Computed values

crystal; space group; case; method; energy relative to the unstrained cell [meV/atom]; uniaxial stress, positive in tension [GPa]
Ba2O6SnTi; P4/mmm, #123; -2.4% uniaxial strain along [001]; DFT-r2SCAN; 6.772; -6.630
ordered Mg0.25Zn0.75S0.75Te0.25; P3m1, #156; +1.5% uniaxial strain along [11-20]; DFT-PBEsol; 1.091; 1.047
spinel zinc indate; -; -1.2% uniaxial strain along [001]; PET-MAD-S 1.6 (machine-learned potential); 0.749; -1.519
MoAl5; P6322; +2% uniaxial strain along [0001], other dimensions held; PET-OMat-S (machine-learned potential); 5.274; 5.329